{"compound": "K2HfI6", "space_group": "I4/m", "method": "DFT-HSE06", "calculated minimum vertical gap between the valence and conduction bands [eV]": 3.10}
{"compound": "actinium oxychloride", "space_group": "No. 129", "method": "DFT-HSE06", "calculated minimum vertical gap between the valence and conduction bands [eV]": 5.89, "crystal density [g/cc]": 7.17, "measured": "density = 7.23 g/cm³ (tetragonal)"}
{"compound": "AlSrNaP2", "space_group": "No. 14", "method": "DFT-PBE", "calculated minimum vertical gap between the valence and conduction bands [eV]": 1.75}
{"compound": "chalcopyrite silver indium telluride", "method": "DFT-HSE06", "calculated minimum vertical gap between the valence and conduction bands [eV]": 0.99, "crystal density [g/cc]": 5.80, "measured": "smallest direct gap = 1.12 eV (300 K, absorption), density = 6.12 g/cm³ (chalcopyrite, X-ray)"}
{"compound": "BeNaSb", "space_group": "No. 129", "method": "HSEsol", "calculated minimum vertical gap between the valence and conduction bands [eV]": 1.06, "crystal density [g/cc]": 4.08, "measured": "BeNaSb (Ni2In type, P63/mmc): density = 3.71 g/cm³ (directly measured density)"}
{"compound": "sodium magnesium fluoride", "space_group": "No. 198", "method": "DFT-HSE06", "calculated minimum vertical gap between the valence and conduction bands [eV]": 8.84}
{"compound": "MnHgK2Cl6", "space_group": "No. 87", "method": "r2SCAN+U", "calculated minimum vertical gap between the valence and conduction bands [eV]": 1.63}
{"compound": "Zn4KP3", "space_group": "No. 166", "method": "HSEsol", "calculated minimum vertical gap between the valence and conduction bands [eV]": 1.32, "crystal density [g/cc]": 4.17, "energy above the lowest-energy combination of other phases [meV/atom]": -3}
{"compound": "SrCr2O4", "space_group": "Fd-3m", "method": "r2SCAN+U", "calculated minimum vertical gap between the valence and conduction bands [eV]": 2.90}
{"compound": "Ga3Al2As5", "space_group": "I-4m2", "method": "DFT-HSE06", "calculated minimum vertical gap between the valence and conduction bands [eV]": 1.83, "measured": "Al0.40Ga0.60As (alloy, F-43m): band gap = 1.92 eV (film, 296 K, band-edge photoluminescence peak energy, composition by AES)"}
{"compound": "Cu2PNS2", "space_group": "Cmc21", "method": "DFT-HSE06", "calculated minimum vertical gap between the valence and conduction bands [eV]": 2.39}
{"compound": "HgBaBr2", "space_group": "No. 225", "method": "DFT-HSE06", "calculated minimum vertical gap between the valence and conduction bands [eV]": 3.62}
{"compound": "NbTl3S4", "space_group": "No. 217", "method": "r2SCAN+rVV10", "calculated minimum vertical gap between the valence and conduction bands [eV]": 2.60, "measured": "optical gap = 2.5 eV (optical transmittance edge)"}
{"compound": "HfPbF6", "space_group": "No. 67", "method": "DFT-HSE06", "calculated minimum vertical gap between the valence and conduction bands [eV]": 6.64}
{"compound": "Cd4HgO5", "space_group": "No. 8", "method": "DFT-r2SCAN", "calculated minimum vertical gap between the valence and conduction bands [eV]": 0.34}
{"compound": "NaPF6", "space_group": "Fm-3m", "method": "PBE0", "calculated minimum vertical gap between the valence and conduction bands [eV]": 10.50, "crystal density [g/cc]": 2.31, "energy above the lowest-energy combination of other phases [meV/atom]": -128, "measured": "density = 2.505 g/cm³ (cubic)"}
{"compound": "Ga2NiZnS4", "space_group": "No. 82", "method": "DFT-HSE06", "calculated minimum vertical gap between the valence and conduction bands [eV]": 0.86}
{"compound": "Ti2N2BrCl", "space_group": "No. 7", "method": "r2SCAN+rVV10", "calculated minimum vertical gap between the valence and conduction bands [eV]": 2.25}
{"compound": "TaThN3", "space_group": "No. 221", "method": "DFT-PBE", "calculated minimum vertical gap between the valence and conduction bands [eV]": 0.10}
{"compound": "Ti3W2O11Cl2", "space_group": "P21", "method": "r2SCAN+rVV10", "calculated minimum vertical gap between the valence and conduction bands [eV]": 1.39}
{"compound": "AuRb2P", "space_group": "No. 63", "method": "DFT-HSE06", "calculated minimum vertical gap between the valence and conduction bands [eV]": 1.45}
{"compound": "β-AlCaNaF6", "method": "DFT-r2SCAN", "calculated minimum vertical gap between the valence and conduction bands [eV]": 8.19}
{"compound": "SiNH", "space_group": "No. 198", "method": "DFT-PBE", "calculated minimum vertical gap between the valence and conduction bands [eV]": 4.06}
{"compound": "TaN2H", "space_group": "Pnma", "method": "DFT-HSE06", "calculated minimum vertical gap between the valence and conduction bands [eV]": 2.41}
{"compound": "CsSiCl3", "space_group": "No. 160", "method": "DFT-HSE06", "calculated minimum vertical gap between the valence and conduction bands [eV]": 3.29}
{"compound": "Ge2H3I2Cl", "space_group": "No. 1", "method": "DFT-HSE06", "calculated minimum vertical gap between the valence and conduction bands [eV]": 3.26}
{"compound": "Zn4CsP3", "space_group": "No. 123", "method": "HSEsol", "calculated minimum vertical gap between the valence and conduction bands [eV]": 0.79, "crystal density [g/cc]": 4.84, "energy above the lowest-energy combination of other phases [meV/atom]": -53}
{"compound": "orthorhombic perovskite barium cerate", "space_group": "No. 62", "method": "DFT-HSE06", "calculated minimum vertical gap between the valence and conduction bands [eV]": 4.13, "measured": "band gap = 3.2 eV (perovskite)"}
{"compound": "Rb2Na3N15", "space_group": "No. 2", "method": "DFT-r2SCAN", "calculated minimum vertical gap between the valence and conduction bands [eV]": 4.88}
{"compound": "calcium peroxide", "space_group": "No. 194", "method": "DFT-HSE06", "calculated minimum vertical gap between the valence and conduction bands [eV]": 4.12}
{"compound": "GdIBr", "space_group": "No. 160", "method": "r2SCAN+rVV10", "calculated minimum vertical gap between the valence and conduction bands [eV]": 1.23}
{"compound": "Be2CaN2", "space_group": "No. 140", "method": "HSEsol", "calculated minimum vertical gap between the valence and conduction bands [eV]": 3.78, "crystal density [g/cc]": 2.80, "energy above the lowest-energy combination of other phases [meV/atom]": -86}